Simulation summary

Compound	Space group	Theory	Result
LaCo2Sn2B	P4/mmm	AM05	mean density of states in a window of roughly ±0.2 eV centred on EF 0.846 states/eV per atom; near-EF spin polarization -14.31 %; highest spin moment of any atom 0.787 μB
Zn7S4Se3	R3m	r2SCAN+D4	formation energy from the elements -0.94 eV per atom